When an In atom (bonded to 5 O at 2.10 to 2.25 Å) in amorphous InGaZnO4 of low density (5.24 g/cm³) (defect-free, quenched sample 1) is calculated with r2SCAN with semicore states (remark: such values missed their lab check, which had only other elements; a learned potential made the glass), the quadrupole coupling C_Q of ¹¹⁵In is 261 MHz.